Computed values

Within MACE-MPA-0 (machine-learned potential), LaRbOSe (Pmm2, orthorhombic) is found to have an energy of formation of -2.08 eV per atom.
Within SevenNet-l3i5 (machine-learned potential), TiLaAgO4 (I4mm, tetragonal) is found to have an energy of formation of -2.54 eV per atom.
Within DFT-LDA, CoMn3N (R3m, rhombohedral) (remark: doubtful: it includes the strain energy of another functional's geometry) is found to have an energy of formation of 0.07 eV per atom.
Within DFT (PBE), TiPbO3 (Amm2, orthorhombic) is found to have an energy of formation of -2.30 eV per atom. Experimentally, TiPbO3 (macedonite, P4mm) has a formation enthalpy of -1198.7 kJ/mol (298.15 K).